crystal, space group, system, functional, surface energy γ [J m⁻²]
RhAl2, Fd-3m, (111) surface, r²SCAN, 1.69